According to TASK, Hf on Si's site near the interface of monoclinic HfO2(001) on amorphous SiO2 (0.9 Å into the amorphous SiO2 from interface 2, at a site bonded to 4 O) (remark: one site in one model; shallow levels aren't counted) has a stable charge with the Fermi level at the VBM of monoclinic HfO2 of 0.00 e and a stable charge with the Fermi level at the CBM of monoclinic HfO2 of -1 e.